{"formula": "CdPtSbO6", "sg": "P-31c, trigonal", "xc": "r2SCAN", "calculated band gap with SOC [eV]": 0.00}
{"formula": "pyrite-type AuSb2", "xc": "r2SCAN", "real part of the dielectric constant at a wavelength of 633 nm": -3.6, "imaginary relative permittivity (2nk) at 633 nm": 33}
{"formula": "VOF2", "sg": "P1, triclinic", "xc": "HSE06", "calculated band gap [eV]": 2.37}
{"formula": "AgAuSb", "sg": "F-43m, cubic", "xc": "r2SCAN", "Ag 4d orbital occupancy per atom": 9.9, "E_F-referenced center of mass of the occupied Ag 4d partial DOS [eV]": -4.39, "Au 5d orbital occupancy per atom": 9.7, "E_F-referenced center of mass of the occupied Au 5d partial DOS [eV]": -5.02, "Sb 5s orbital occupancy per atom": 1.8, "E_F-referenced center of mass of the occupied Sb 5s partial DOS [eV]": -9.41}
{"formula": "Sc2TiInN", "sg": "P4/mmm", "xc": "r2SCAN", "magnitude of C_Q(Ti) [MHz]": 54.7, "frequency of the uppermost Ti NQR line [MHz]": 11.7, "V_zz(In) [×10²¹ V/m²]": -2.80, "In quadrupolar asymmetry parameter η_Q": 0.00, "magnitude of C_Q(In) [MHz]": 52.2, "frequency of the uppermost In NQR line [MHz]": 8.70}
{"formula": "SrThAs2", "sg": "R-3m, rhombohedral", "xc": "r²SCAN+rVV10 shifted to the HSE06 gap", "calculated onset–gap separation (E_onset − E_gap) [eV]": 0.43, "direct optical absorption onset E_onset at 10 μm⁻¹ [eV]": 1.39, "coefficient of direct absorption for 589 nm light [per μm]": 23, "ideal solar cell efficiency for a 0.5 μm thick absorber with direct absorption only [%]": 17.0}
{"formula": "Ba2AlAmO5", "sg": "P21, monoclinic", "xc": "r2SCAN", "closest Al–O contact distance [Å]": 1.76, "closest Am–O contact distance [Å]": 2.21, "closest Ba–O contact distance [Å]": 2.62}
{"formula": "SrPd2ZnGa", "sg": "I-4m2, tetragonal", "xc": "r2SCAN", "Pd 4d orbital occupancy per atom": 9.5, "E_F-referenced center of mass of the occupied Pd 4d partial DOS [eV]": -3.22, "Zn 3d orbital occupancy per atom": 10, "E_F-referenced center of mass of the occupied Zn 3d partial DOS [eV]": -7.42, "Ga 4s orbital occupancy per atom": 1.5, "E_F-referenced center of mass of the occupied Ga 4s partial DOS [eV]": -6.33}
{"formula": "FrAmO2", "sg": "P63/mmc", "xc": "r2SCAN", "volume magnetization μ_0M [T]": 0.85, "spin polarization at E_F [%]": 100}
{"formula": "Pd5RhTe12", "sg": "C2/m, monoclinic", "xc": "r²SCAN+rVV10", "V_zz(Rh) [×10²¹ V/m²]": 3.54, "Rh quadrupolar asymmetry parameter η_Q": 0.03}
{"formula": "La2IrPd3In2", "sg": "P3m1, trigonal", "xc": "r2SCAN", "density of states at the Fermi level with spin-orbit coupling [per eV per atom]": 0.45}
{"formula": "ScZr2Al6", "sg": "P6/mmm, hexagonal", "xc": "r2SCAN", "real part of the dielectric constant at a wavelength of 633 nm": 3.8, "imaginary relative permittivity (2nk) at 633 nm": 18}